Calculated properties

| compound | symmetry | case | theory | result |
|---|---|---|---|---|
| Ga5AlP3As3 | P3m1, #156 | - | PET-OMAD-S (machine-learned potential) | minimum optical phonon frequency ω_min at the Γ point (imaginary modes negative) 39.51 cm⁻¹ |
| Y6Co4AgAu | I4/mmm, #139 | - | MACE-MPA-0 (machine-learned potential) | minimum optical phonon frequency ω_min at the Γ point (imaginary modes negative) 46.96 cm⁻¹ |
| RbAlSbH | P6_3mc, #186 | - | PBEsol | minimum optical phonon frequency ω_min at the Γ point (imaginary modes negative) 43.09 cm⁻¹; mean high-frequency relative permittivity 7.009; n_avg (long-wavelength limit, mean over directions) 2.647 |
| Sc2InTe | P6_3/mmc, #194 | - | PBEsol | minimum optical phonon frequency ω_min at the Γ point (imaginary modes negative) 62.64 cm⁻¹ |
| SrMg2Cu2 | I4/mmm, #139 | - | PBEsol | minimum optical phonon frequency ω_min at the Γ point (imaginary modes negative) 107.9 cm⁻¹ |
| Co5Si | P-62m, #189 | - | PET-OMat-S (machine-learned potential) | minimum optical phonon frequency ω_min at the Γ point (imaginary modes negative) 162.1 cm⁻¹ |
| Au2AlF5 | Immm | - | PET-MAD-S 1.6 (machine-learned potential) | minimum optical phonon frequency ω_min at the Γ point (imaginary modes negative) 34.58 cm⁻¹ |
| rhombohedral sulphur | - | under 0.5 GPa pressure | LDA | minimum optical phonon frequency ω_min at the Γ point (imaginary modes negative) 144.6 cm⁻¹ |
| Lu2CN2O2 | P-3m1 | - | r2SCAN | minimum optical phonon frequency ω_min at the Γ point (imaginary modes negative) 86.01 cm⁻¹ |
| CoNi12Li3 | P4/mmm, #123 | - | PBEsol | minimum optical phonon frequency ω_min at the Γ point (imaginary modes negative) 83.32 cm⁻¹ |
| Rh3Zn2Sb | P-3m1 | - | PET-MAD-S 1.6 (machine-learned potential) | minimum optical phonon frequency ω_min at the Γ point (imaginary modes negative) 109.2 cm⁻¹ |
| Mg3Hg3S4Se2 | P3m1, #156 | - | r2SCAN | minimum optical phonon frequency ω_min at the Γ point (imaginary modes negative) 18.05 cm⁻¹ |
| FeCo4Si | C2/m, #12 | - | MACE-MPA-0 (machine-learned potential) | minimum optical phonon frequency ω_min at the Γ point (imaginary modes negative) 78.19 cm⁻¹ |
| Sc4RuCu2Zn | R-3m, #166 | - | PBEsol | minimum optical phonon frequency ω_min at the Γ point (imaginary modes negative) 92.00 cm⁻¹ |
| Ag2CuAlTe4 | I-4, #82 | - | PET-MAD-S 1.6 (machine-learned potential) | minimum optical phonon frequency ω_min at the Γ point (imaginary modes negative) 44.18 cm⁻¹ |
| ordered GeS0.5Te0.5 | R3m, #160 | ε_biax = +1.5% in the (0001) plane, all other strains zero | MACE-MPA-0 (machine-learned potential) | minimum optical phonon frequency ω_min at the Γ point (imaginary modes negative) 55.85 cm⁻¹ |
| SrPtCuGe2 | I-4m2, #119 | - | MACE-MPA-0 (machine-learned potential) | minimum optical phonon frequency ω_min at the Γ point (imaginary modes negative) 21.82 cm⁻¹ |
| C4H12F4O2S2Sn2 | P-1, #2 | - | CHGNet 0.3.0+D3(BJ) (machine-learned potential) | minimum optical phonon frequency ω_min at the Γ point (imaginary modes negative) 33.33 cm⁻¹ |
| Zn2InSn2 | I4/mmm, #139 | - | PBEsol | minimum optical phonon frequency ω_min at the Γ point (imaginary modes negative) 56.87 cm⁻¹ |
| FrKLiAuTe2 | P3m1, #156 | - | PET-MAD-S 1.6 (machine-learned potential) | minimum optical phonon frequency ω_min at the Γ point (imaginary modes negative) 32.15 cm⁻¹ |
| Be2Cd3Se2Te3 | R3m, #160 | - | PET-OMat-S (machine-learned potential) | minimum optical phonon frequency ω_min at the Γ point (imaginary modes negative) 25.82 cm⁻¹ |
| C6H16ClIN2Zn | C2/c | at 2 GPa | SevenNet-l3i5+D3(BJ) (machine-learned potential) | minimum optical phonon frequency ω_min at the Γ point (imaginary modes negative) 24.67 cm⁻¹ |
| CuGeP2 | I-42d, #122 | - | SevenNet-l3i5 (machine-learned potential) | minimum optical phonon frequency ω_min at the Γ point (imaginary modes negative) 81.68 cm⁻¹ |
| NaAgGa2S4 | I-42m, #121 | - | MACE-MPA-0 (machine-learned potential) | minimum optical phonon frequency ω_min at the Γ point (imaginary modes negative) 53.63 cm⁻¹ |